Simulation summary

According to GGA-PBEsol, Mo substituting for Si at the (011) twin boundary in MnP-type NiSi (one solute atom per 0.66 nm²) (remark: not checked against measurements) has a Rice-Wang change in the work of separation per solute atom (negative if embrittling) (solute at its most stable site on either fracture surface) of -0.56 eV.
At the r²SCAN level, an O atom (bonded to 2 In and 1 Ga; 2.82 Å from the defect) at interstitial H (charge -1; as H on metal; nearest metals Ga at 1.6 Å, Zn at 1.8 Å, Ga at 2.9 Å, Ga at 3.2 Å and In at 3.4 Å) in In-Ga-Zn oxide (amorphous, 3:2:1 metal atomic ratio) (remark: such values missed their lab check; a learned potential made the glass; usually not the lowest form at this charge) shows a quadrupole coupling C_Q of ¹⁷O of 5.79 MHz and a field-gradient asymmetry η of 0.06.
According to r2SCAN with HSE06 band edges, interstitial Si in MgAl2O4 spinel (space group Fd-3m) (remark: a lower state may be missing; the guest may have taken a host atom's site; an unsure finite-size correction; the host's gap may be too narrow) has a transition level above valence band (+4/+2) of 4.53 eV and a transition level below conduction band (+4/+2) of 2.65 eV.
At the transition-state theory on HSE06-D3(BJ)//r2SCAN+rVV10 with a CCSD(T) cluster correction level, the etch step (*O)3SiF + HF(g) + H2O(g) → (*O)2SiF2 + *OH + H2O(g) (HF breaking the Si-O back bond, with H2O as the proton's relay; once the site has reacted with 1 HF) on clean α-quartz SiO2(0001) with siloxane-bridge termination (computational cell spanning 1.44 nm² in the surface plane) (remark: r2SCAN+rVV10 missed its lab check on barriers; the products lie above the transition state) shows a log10 of the rate constant of crossing the barrier in s⁻¹ (from the adsorbed state, 25 °C) of -0.5, a log10 of the rate constant of crossing the barrier in s⁻¹ (from the adsorbed state, 250 °C) of 4.5 and a log10 of the rate constant of crossing the barrier in s⁻¹ (from the adsorbed state, 600 °C) of 7.1.
According to harmonic transition-state theory on RPBE//rev-vdW-DF2, H2O2* → 2 OH* on CH2CHCH2-precovered Rh(111) (3.0 CH2CHCH2/nm²) (1.01 nm² of surface per periodic cell) (remark: the reactant is unbound in this method, so this means little) has a log10 of the forward rate constant in s⁻¹ (200 °C) of 12.7, a log10 of the forward rate constant in s⁻¹ (300 °C) of 12.8 and a log10 of the forward rate constant in s⁻¹ (400 °C) of 12.9.
According to r²SCAN, an O vacancy holding two H (charge +2) in amorphous In-Ga-O with In:Ga = 1:1 (remark: not checked against measurements; a learned potential made the glass; with the core hole its sign may differ; some sites aren't minima in HSE06) has a scatter (1σ) of the initial-state O 1s binding-energy shift (among 8 sites, each averaged over the O other than a hydroxyl's within 4 Å of the defect, relative to the same atoms without it) of 0.05 eV.
At the HSE level, an O vacancy with added H near the interface of HfO2 on Si(001) (1.1 Å into the amorphous HfO2 from interface 1, the upper (001) face of Si against HfO2) (remark: one site in one model; includes a wider rearrangement of the stack; its depth differs with its charge; this method missed its lab check) shows a transition level above valence band of Si (+1/-1) of 1.06 eV.
According to r2SCAN+rVV10, h-BN monolayer (free-standing) with a four-atom hole from one N and its three neighbours, 6 rim atoms swapped for O, plus one Si atom (remark: not checked against measurements; roughly relaxed, and needn't be a minimum or a saddle) has an energy relative to the free atom (held at the neck of the widest channel) of 0.38 eV.
At the r2SCAN ΔSCF on r2SCAN+rVV10 geometries level, a W atom (in F5W; bonded to 5 F, and to 3 Pd of the surface) of the adsorbed product of the step WF6 → WF5* + F* on bare Pd(111) surface (adsorbed at an areal density of 0.95/nm²) (remark: its lab check passed, but had no case like this; its calibration, in a metal, may not carry over; the product may have lower forms; less sure for a transition metal in a compound) shows a core-level W 4f7/2 binding energy (from the Fermi level, calibrated to one measured line) of 34.31 eV.
At the PBEsol on HSE06 geometries level, As substituting for N neighboring Ca substituting for Ga in hexagonal gallium nitride (charge +2, spin 1/2, about C1 symmetry, nucleus: As with 1 N at 1.88 Å and 2 Ga at 2.36 to 2.38 Å, part of the defect and with the most spin) shows a quadrupole coupling eQVzz/h of ⁷⁵As of -198 MHz and a net spin on the atom (in its Voronoi cell) of 0.356 electrons.
According to ωB97M-V//ωB97X-D3(BJ), the gas-phase oxidative addition NiCl2 + SiHCl3 → NiH(SiCl3)Cl2 has a Eckart tunneling factor at the highest transition state (100 °C, triplet path) of 1, a Eckart tunneling factor at the highest transition state (200 °C, triplet path) of 1, a Eckart tunneling factor at the highest transition state (300 °C, triplet path) of 1 and a Eckart tunneling factor at the highest transition state (400 °C, triplet path) of 1.
According to transition-state theory on PBEsol, a single Mn adatom at a B step (with a triangular microfacet) of Pt(111) (remark: the same calculation in r2SCAN+rVV10 missed its lab check on barriers; only a scale, as the barrier is under 3 kT) has a rate per path of hopping on the terrace (400 °C) of 1.3e+11 s⁻¹.
At the HSE level, Sc substituting for Hf neighboring Y substituting for Hf in HZO (space group #7) (polar orthorhombic phase, Hf and Zr in alternate (001) planes, charge -1, spin 1/2, about C1 symmetry, nucleus: Zr with 7 O at 2.04 to 2.24 Å, 2.14 Å from the atom with the most spin) (remark: this charge is never the stable one; the isotropic part is numerically unsure by about 3 MHz; the isotropic part lacks core polarization) shows an isotropic ⁹¹Zr hyperfine coupling a of 7.45 MHz.
At the rev-vdW-DF2 level, adsorbed CH3C(CH3)N on θ-CuAl2(101) with mixed Al/Cu termination shows a shortest bond from adsorbate N to surface Al of 1.86 Å, a shortest bond from adsorbate N to surface Cu of 2.01 Å, a C-C bond length within the adsorbate of 1.50 Å and a C-N bond length within the adsorbate of 1.29 Å.
At the DD-r2SCAN level, a Te vacancy in zincblende cadmium telluride (space group #216) (total magnetization (μB): 1 for q = +1, 0 for q = 0) (remark: one charge is never the lowest (negative U)) shows a mass-weighted displacement ΔQ between the charge states (+1/0) of 18.94 amu^½ Å and a largest displacement of an atom between the charge states (+1/0) of 1.47 Å.
According to r2SCAN with a full core hole, an O atom (neighbours Ga at 1.81 Å (which has 4 O), In at 2.05 Å (6 O), In at 2.08 Å (6 O); 3.52 Å from the defect) at an O vacancy (charge +2; the missing O was bonded to 2 In and 1 Ga; nearest metals Ga at 1.9 Å, In at 2.5 Å, In at 2.8 Å, In at 3.2 Å and In at 3.6 Å) in amorphous In-Ga-O with In:Ga = 2:1 (broadening of 1 eV, energy axis shifted so the ZnO peak matches experiment) (remark: not checked against measurements; a learned potential made the glass; includes a lasting rearrangement of the glass) has a peak cross-section of the O K-edge absorption (1st of 2 peaks) of 0.96 Mb and a peak cross-section of the O K-edge absorption (2nd of 2 peaks) of 0.88 Mb.
According to HISS, a Ga vacancy with added 2 H near the interface of Al2O3 on As-terminated In0.5Ga0.5As(001) (distance from interface 1 5.4 Å, within In0.5Ga0.5As, upper (001) face ending in As and adjoining Al2O3) (remark: one site in one model; the defect moves or rebonds away from this site; not checked against measurements) has a passivation reaction energy (negative if exothermic) exchanging atoms with H2 molecules (Fermi level at mid-gap of In0.5Ga0.5As) of -0.77 eV.
According to rev-vdW-DF2, the band of the Al-O stretch of O bonded to three Al and Hf (mixed with the Hf-O stretch of O bonded to Al and Hf; symmetric Hf-O stretch of O bonded to three Al and Hf; one mode per cell) at the reacting site after the step HfCl3* → HfCl2* + Cl* (earlier: HfCl4 dissociates at its bond to Cl) on clean alpha-Al2O3 (0001) (cell covering 1.4 square nanometres) (remark: other bonds also changed, which the equation doesn't show; the product may have lower forms) has a mean length of the stretching bonds of 1.865 Å.
At the HSE06-D3(BJ)//r2SCAN+rVV10 with a ωB97M-V cluster correction level, the etch step (*Ge)2(*GeH)Ge(OH) + H2O(g) → (*Ge)(*GeH)Ge(OH)2 + *GeH (H2O breaking the Ge-Ge back bond) on Ge(100)-(2×1) surface with one OH and one H per dimer (all OH on the same side of the dimer row) (at the Ge (initially O 1.80 Å, Ge 2.44/2.45/2.52 Å) where the 2.45 Å bond breaks, 1.28 nm² cell area) (remark: not checked against measurements) shows an adsorption energy before reaction (negative if bound) of -0.65 eV and a reaction energy (from the separated reactants to the product) of 0.28 eV.
At the DD-PBE0 on HSE06 geometries level, Na substituting for Mg neighboring Na substituting for Mg in B1 magnesium oxide (charge -1, spin 1/2, about C2v symmetry, nucleus: O with 4 Mg at 2.05 to 2.19 Å and 2 Na at 2.30 Å, with the most spin) (remark: HSE06, which gave the structure, may spread the hole too far) shows an isotropic ¹⁷O hyperfine coupling a of -39.8 MHz, an axial ¹⁷O hyperfine coupling b (A∥ = a + 2b) of -114 MHz, a quadrupole coupling eQVzz/h of ¹⁷O of -14.7 MHz and a net spin on the atom (in its Voronoi cell) of 0.754 electrons.
At the r²SCAN level, a Zn atom (bonded to 4 O; 1.90 Å from the defect) at an O vacancy (charge +2; the missing O was bonded to 2 Ga and 1 Zn; nearest metals Zn at 1.9 Å, Ga at 1.9 Å, Ga at 3.0 Å, Zn at 3.3 Å and Ga at 3.5 Å) in amorphous Ga-Zn oxide (Ga:Zn = 2:1) (remark: such values missed their lab check; a learned potential made the glass) shows a quadrupole coupling C_Q of ⁶⁷Zn of 23.1 MHz and a field-gradient asymmetry η of 0.50.
According to rev-vdW-DF2, HCO/Ru(0001) precovered with hfac at a density of 1.3 nm⁻² (1.59 nm² cell, hfac: hexafluoroacetylacetonate) has a net Bader charge on the adsorbate of -0.37 e, a work function change on adsorption of -0.08 eV and a highest harmonic wavenumber of the adsorbate of 2851 cm-1.
According to HISS, an interstitial O atom close to the interface of amorphous Al2O3 with single-layer MoS2 (2.1 Å into the amorphous Al2O3 from interface 1, bonded to 1 Al + 1 O at charge +2, bonded to 2 Al + 1 H at charge -2, Fermi level at the VBM of monolayer MoS2, against O2 molecules) (remark: one site in one model; includes a wider rearrangement of the stack; not converged with the cell's size; an unsure charge correction; not checked against measurements) has a formation energy (charge +2) of 0.14 eV.
According to r2SCAN+rVV10 with PBEsol's Born charges and ε∞, perovskite-phase KTaO3 ((110) film at -2% biaxial strain, space group Cmmm, pseudocubic axes a ≤ b, single domain at 0 K and fixed strain) (remark: this method missed its lab check; a very soft mode makes the permittivity uncertain normal to the film; functionals disagree on whether it's polar; the soft mode is very sensitive to the pseudopotentials) has a lowest principal static permittivity of 47.8, a middle principal static permittivity of 229 and a highest principal static permittivity of 620.
According to LAK on r2SCAN geometries, a Zn atom (bonded to 4 O at 1.91 to 1.98 Å) in amorphous In-Zn oxide (In:Zn = 2:1) (defect-free, quenched sample 4) (remark: such values missed their lab check; a learned potential made the glass) has a quadrupole coupling C_Q of ⁶⁷Zn of -12.4 MHz.
According to r²SCAN, an In atom (bonded to 6 O; 3.74 Å from the defect) at interstitial H (charge -1; as H on metal; nearest metals Zn at 1.6 Å, In at 1.9 Å, Ga at 2.5 Å, Ga at 3.0 Å and Ga at 3.4 Å) in In-Ga-Zn oxide (amorphous, 1:1:2 metal atomic ratio) (remark: not checked against measurements; a learned potential made the glass; usually not the lowest form at this charge; includes a lasting rearrangement of the glass; without the cell's charged background, about 0.2 eV higher per unit of positive charge; with the core hole its sign may differ) has an initial-state In 1s binding-energy shift (relative to its element's mean in the defect-free film) of 0.09 eV and an initial-state In 1s binding-energy shift (relative to the same atom without the defect) of 0.11 eV.
According to RPBE//r2SCAN+rVV10, the etch reaction HfF4(s) + 4 H2O(g) → Hf(OH)4(g) + 4 HF(g) of HfF4 in its bulk form (space group C2/c) (remark: only r2SCAN+rVV10 has a lab check's verdict) has an overall reaction energy per atom removed of 2.87 eV.
At the r²SCAN level, an O atom (bonded to 3 Ga; 2.60 Å from the defect) at interstitial H (charge -1; as a hydroxyl; nearest metals Ga at 2.4 Å, Ga at 2.5 Å, Ga at 2.8 Å, Ga at 3.0 Å and Ga at 3.2 Å) in amorphous Ga-Zn-O with Ga:Zn = 5:1 (remark: such values missed their lab check; a learned potential made the glass; metals trap two of the electrons; includes a lasting rearrangement of the glass) shows a quadrupole coupling C_Q of ¹⁷O of 4.76 MHz and a field-gradient asymmetry η of 0.24.
At the r2SCAN on HSE06 geometries level, F on O's site next to Y on Hf's site in monoclinic HfO2 (space group P21/c) (charge +1, spin 1/2, on the O site with 3 Hf at a mean 2.08 Å, about C1 symmetry, nucleus: Hf with 7 O at 2.04 to 2.24 Å, 2.15 Å from the atom with the most spin) shows a net spin on the atom (in its Voronoi cell) of -0.012 electrons.
At the r²SCAN level, an Sn atom dissolved interstitially in amorphous Zr2Al2O7 (charge state +2, averaged over the lowest-energy site in each cell) (remark: this method missed its lab check; a learned potential made the glass) shows a distance from Sn to its nearest atom of 2.09 Å.
At the LAK on r2SCAN geometries level, InAs (space group F-43m) doped with Ca to 1.1×10²¹ cm⁻³ (6.25% substitution of In) (periodically repeated neutral impurity, at the pure host's r2SCAN+rVV10 lattice constants, SOC not included) (remark: not checked against measurements) shows a shift of the valence band edge on doping (aligned at the host's cores) of 0.022 eV, a spectral weight kept by the valence band edge of 95 %, a share of the valence band edge on Ca of 2.9 %, a shift of the conduction band edge on doping (aligned at the host's cores) of 0.237 eV, a spectral weight kept by the conduction band edge of 88 % and a share of the conduction band edge on Ca of 0.4 %.
According to HSE, Ga on Zn's site next to a vacancy of O in wurtzite ZnO (space group P63mc) (net spin 1 μB at charge +2 and 0 μB at charge +1) (remark: one charge is never the lowest (negative U); the pair isn't bound at some charges; such values missed their lab check) has an emission width at 0 K (electron capture at charge +2) of 0.36 eV.